Calculated properties

Calculations on Hf4Os2Al3In3 (P-6m2) (1 + 1 superlattice) with optB88-vdW yield a DOS near E_F (about ±0.4 eV) of 0.666 states/eV per atom.
With revTPSS, we obtain for Co2ZrSi2 (I4/mmm) a DOS near E_F (about ±0.4 eV) of 0.546 states/eV per atom.
Calculations on FeCo4ZnGa2 (P4/mmm) with vdW-DF2 yield a DOS near E_F (about ±0.4 eV) of 0.613 states/eV per atom, an electron spin polarization in an energy window around E_F of -0.38 % and a largest local magnetic moment (spin contribution) of 2.587 μ_B.
Calculations on MoWGe4 (Cmme) (superlattice, 2/2 stacking) with PBEsol yield a DOS near E_F (about ±0.4 eV) of 0.271 states/eV per atom.
Calculations on Ti2SeS (P-6m2) (superlattice, 1/1 stacking) with MS2 yield a DOS near E_F (about ±0.4 eV) of 0.284 states/eV per atom.
With PBEsol, we obtain for Ir3SiGe (P2/c) (superlattice, 2/2 stacking) a DOS near E_F (about ±0.4 eV) of 0.242 states/eV per atom.
Calculations on NbVC2 (Pmmn) (superlattice, 2/2 stacking) with rMS-RPBEl yield a DOS near E_F (about ±0.4 eV) of 0.473 states/eV per atom.
With revTPSS, we obtain for HfMn2AsP (Pmmn) (superlattice, 2/2 stacking) a DOS near E_F (about ±0.4 eV) of 0.796 states/eV per atom.
Calculations on MgAuB4 (P6/mmm) (1 + 1 superlattice) with HSE06 yield a DOS near E_F (about ±0.4 eV) of 0.195 states/eV per atom.
With PBEsol, we obtain for SrNiPdGaSi (Pma2) (superlattice, 2/2 stacking) a DOS near E_F (about ±0.4 eV) of 0.607 states/eV per atom.
Calculations on h-TiAl2 with HSE06 yield a DOS near E_F (about ±0.4 eV) of 0.330 states/eV per atom.
Calculations on TaNbWAl (P4mm) (superlattice, 3/3 stacking) with PBEsol yield a DOS near E_F (about ±0.4 eV) of 0.666 states/eV per atom.
With OFR2, we obtain for YPtSiGe (C2/m) (2 + 2 superlattice) a DOS near E_F (about ±0.4 eV) of 0.317 states/eV per atom.
With r2SCAN, we obtain for L11 PtCu (R-3m) a DOS near E_F (about ±0.4 eV) of 0.472 states/eV per atom.
Calculations on Nb2IrPtSi2 (Pmc21) (superlattice, 1/1 stacking) with HSE12 yield a DOS near E_F (about ±0.4 eV) of 0.295 states/eV per atom.
Calculations on ScSb (P63/mmc) with mBEEF yield a DOS near E_F (about ±0.4 eV) of 0.201 states/eV per atom.